DFT results

MgTaNbO6 in P-421m (-3% biaxial strain in the (100) plane) was studied in DFT-r2SCAN, where its hole mass (harmonic mean over directions) equals 3.220 m_e.
Li2NbBiO6 in No. 148 (+3% (0001) biaxial strain) was studied in DFT-PBE, where its strain normal to the (0001) plane equals -2.902 %.
ordered Sn0.5Si0.5O2 in No. 5 (at 3 GPa) was studied in DFT-HSE06, where its calculated smallest direct gap equals 4.874 eV.
Within HSE06@PBE, ordered Ga0.5Al0.5N in No. 8 (+2% (010) biaxial strain) is found to have a calculated smallest direct gap of 3.723 eV.
Within DFT-PBE, SrSnS3 in No. 160 is found to have a lattice constant a of 4.075 Å, a lattice constant c of 25.79 Å, a density of 4.064 g/cm³ and a mean distance to the nearest neighbour of 2.766 Å.
NbS2 in No. 164 was studied in DFT (LDA), where its volume equals 17.6 Å³/atom.
Sn2CSi5 in Cmm2 (-2% uniaxial strain along [100]) was studied in DFT-PBEsol (remark: doubtful), where its energy relative to the unstrained cell equals 2.623 meV/atom and its uniaxial stress, positive in tension equals -1.667 GPa.
CaMgHfGe2 in Cmmm was studied in MACE-MPA-0 (machine-learned potential), where its energy of formation equals -0.47 eV/atom.
Within DFT-r2SCAN, NaBiSe2 in R-3m is found to have a mean electron mass of 0.20 m_e.
CdBiO2Cl in No. 11 (under uniaxial strain of +1% in the [001] direction) was studied in PBE+D3(BJ), where its longest distance from Cl to its first shell of neighbours equals 2.538 Å and its mean transverse strain equals -0.392 %.
TaNb2WO8 in No. 35 was studied in SevenNet-l3i5 (machine-learned potential) (remark: doubtful: it relaxed to a cell whose proportions differ from the given one's by over 8%), where its volume equals 12.4 Å³/atom.
Within DFT (LDA), RuPdNiSi6 in P3m1 is found to have a volume of 14.3 Å³/atom.